First-principles data

At the a mean-field microkinetic model on r²SCAN+rVV10//rev-vdW-DF2 (worse than guessing on published processes) level, molybdenum thermal ALD on the Mo(110) surface by alternating MoF6 and H2 pulses (doses: 10 Pa for 2 s then 100 Pa for 10 s, with 5 s purges) (remark: this model missed its lab check; self-limited growth) shows a net Mo atom uptake per ALD cycle at 300 °C of 0.23 atoms/nm² and a net Mo atom uptake per ALD cycle at 400 °C of 1.5 atoms/nm². At the a mean-field microkinetic model on rev-vdW-DF2 (worse than guessing on published processes) level, thermal ALD of MoSi2 on Si-terminated tetragonal MoSi2(112) from MoH2Cp2, then SiH4, then H2 (doses: 10 Pa for 2 s then 100 Pa for 10 s then 100 Pa for 10 s, with 5 s purges) (remark: this model missed its lab check; growth from the precursor alone may be false; the model has no sink for the precursor's carbon, so any that stays limits growth; saturation is unsure, as dense layers rebuild the surface; no growth of MoSi2, with solid SiC favoured; that may be false, as this functional puts deposition too far uphill) shows a net Mo atom uptake per ALD cycle at 200 °C of 0.00 atoms/nm², a net Si atom uptake per ALD cycle at 200 °C of 0.00 atoms/nm², a net Mo atom uptake per ALD cycle at 300 °C of 0.00 atoms/nm², a net Si atom uptake per ALD cycle at 300 °C of 0.00 atoms/nm², a net Mo atom uptake per ALD cycle at 400 °C of 0.00 atoms/nm² and a net Si atom uptake per ALD cycle at 400 °C of 0.00 atoms/nm². According to a mean-field microkinetic model on optB88-vdW//rev-vdW-DF2 (worse than guessing on published processes), thermally activated (plasma-free) ALD of Mo3Si on Mo3Si(110) with Si termination, half-cycles in the order MoO2Br2, Si2H6 (doses: 10 Pa for 2 s then 100 Pa for 10 s, with 5 s purges) (remark: this model missed its lab check; some by-products' volatility is assumed; saturation is unsure, as dense layers rebuild the surface; no growth of Mo3Si, with solid SiO2 favoured; that may be false, as this functional puts deposition too far uphill) has a net Mo atom uptake per ALD cycle at 200 °C of 0.00 atoms/nm², a net Si atom uptake per ALD cycle at 200 °C of 0.00 atoms/nm², a net Mo atom uptake per ALD cycle at 300 °C of 0.00 atoms/nm², a net Si atom uptake per ALD cycle at 300 °C of 0.00 atoms/nm², a net Mo atom uptake per ALD cycle at 400 °C of 0.00 atoms/nm² and a net Si atom uptake per ALD cycle at 400 °C of 0.00 atoms/nm².